{"compound": "Y3Ga3Si (yttrium gallium silicide)", "space_group": "#44", "method": "r²SCAN", "plasma frequency [eV]": 3.21, "rms Fermi velocity [×10⁵ m/s]": 4.48, "resistivity times mean free path [×10⁻¹⁶ Ω m²]": 22.2, "lowest plasma frequency [eV]": 2.74, "highest plasma frequency [eV]": 3.87, "resistivity times mean free path along best axis [×10⁻¹⁶ Ω m²]": 15.7}
{"compound": "Mo-Ni-Al compound MoNi15Al4", "space_group": "#123", "method": "r²SCAN", "plasma frequency [eV]": 2.36, "rms Fermi velocity [×10⁵ m/s]": 2.26, "resistivity times mean free path [×10⁻¹⁶ Ω m²]": 23.7, "lowest plasma frequency [eV]": 1.26, "highest plasma frequency [eV]": 2.74, "resistivity times mean free path along best axis [×10⁻¹⁶ Ω m²]": 17.6}
{"compound": "NaMgZnF6", "space_group": "P42nm", "method": "r²SCAN", "plasma frequency [eV]": 0.74, "rms Fermi velocity [×10⁵ m/s]": 0.51, "resistivity times mean free path [×10⁻¹⁶ Ω m²]": 63.1, "lowest plasma frequency [eV]": 0.35, "highest plasma frequency [eV]": 0.87, "resistivity times mean free path along best axis [×10⁻¹⁶ Ω m²]": 51.8}
{"compound": "Ba3Fe2ScO9", "space_group": "P-3m1", "method": "r2SCAN+U", "plasma frequency [eV]": 2.05, "rms Fermi velocity [×10⁵ m/s]": 2.92, "resistivity times mean free path [×10⁻¹⁶ Ω m²]": 39.3, "lowest plasma frequency [eV]": 2.04, "highest plasma frequency [eV]": 2.06, "resistivity times mean free path along best axis [×10⁻¹⁶ Ω m²]": 39.3}